First-principles data

Within SevenNet-0+D3(BJ) (machine-learned potential), RbLuSe2 in No. 166 (-3% uniaxial strain along [0001]) is found to have an energy difference ΔE with respect to the unstrained lattice of 4.867 meV/atom and an axial stress under uniaxial loading (tensile positive) of -1.735 GPa. Within PBEsol, ordered In0.5Al0.5N in No. 156 (+3% uniaxial strain along [0001], other dimensions held) is found to have an energy difference ΔE with respect to the unstrained lattice of 10.62 meV/atom and an axial stress under uniaxial loading (tensile positive) of 9.059 GPa. YSc4AlN6 in No. 99 (+2% biaxial strain in the (001) plane, other dimensions held) was studied in MACE-MPA-0 (machine-learned potential), where its energy difference ΔE with respect to the unstrained lattice equals 11.77 meV/atom and its average in-plane stress (tensile positive) equals 7.648 GPa. Within MACE-MPA-0 (machine-learned potential), Ru3Ni in No. 47 (+2% biaxial strain in the (001) plane, other dimensions held) is found to have an energy difference ΔE with respect to the unstrained lattice of 20.48 meV/atom and an average in-plane stress (tensile positive) of 11.78 GPa. Within PET-OMAD-S (machine-learned potential), ordered In0.5Ga0.25Al0.25Sb in No. 6 (-1.6% biaxial strain in the (100) plane) is found to have an energy difference ΔE with respect to the unstrained lattice of 3.190 meV/atom and an average in-plane stress (tensile positive) of -1.014 GPa. Within PET-MAD-S 1.6 (machine-learned potential), Hg5SSe4 in R3m (-2% uniaxial strain along [0001]) is found to have an energy difference ΔE with respect to the unstrained lattice of 1.901 meV/atom and an axial stress under uniaxial loading (tensile positive) of -1.056 GPa. Within MACE-MPA-0 (machine-learned potential), TiNbO4 in No. 119 (+2.25% shear strain between [100] and [001]) is found to have an energy difference ΔE with respect to the unstrained lattice of 0.726 meV/atom and a shear stress τ of 0.846 GPa. Within PBEsol, L12 PtAu3 in Pm-3m (-0.5% uniaxial strain along [111]) is found to have an energy difference ΔE with respect to the unstrained lattice of 0.194 meV/atom and an axial stress under uniaxial loading (tensile positive) of -0.602 GPa. ordered Cd0.5Zn0.5TiO3 in No. 146 (+1% biaxial strain in the (0001) plane, other dimensions held) was studied in MACE-MPA-0 (machine-learned potential), where its energy difference ΔE with respect to the unstrained lattice equals 2.956 meV/atom and its average in-plane stress (tensile positive) equals 4.049 GPa. Ge9Si5 in No. 160 (+1.6% biaxial strain in the (0001) plane, other dimensions held) was studied in PBEsol, where its energy difference ΔE with respect to the unstrained lattice equals 6.605 meV/atom and its average in-plane stress (tensile positive) equals 2.982 GPa. Within PET-MAD-S 1.6 (machine-learned potential), Li in No. 225 (+3% biaxial strain in the (111) plane, other dimensions held) is found to have an energy difference ΔE with respect to the unstrained lattice of 3.952 meV/atom and an average in-plane stress (tensile positive) of 0.959 GPa. Within PET-MAD-S 1.6 (machine-learned potential), SnSi4C5 in R3m (+1.5% biaxial strain in the (10-10) plane, other dimensions held) is found to have an energy difference ΔE with respect to the unstrained lattice of 8.003 meV/atom and an average in-plane stress (tensile positive) of 7.216 GPa.